Simulation summary

We ran mBEEF on a neutral Ra interstitial in RaCoTeO6 [P312] (27-atom cell) and found that its density of electronic states g(E) within roughly 0.4 eV on either side of the Fermi level is 0.348 states/eV per atom, its electron spin polarization in an energy window around EF is -46.12 %, its net spin magnetization integrated over the cell is 1 μB and its highest spin moment of any atom is 0.220 μB.
We ran GGA-PBEsol on a substitutional gallium impurity at the tellurium site in SrTeO3 [P2_1/c, No. 14] (1 in every 8 substituted) and found that its substitutional energy is 0.6 eV.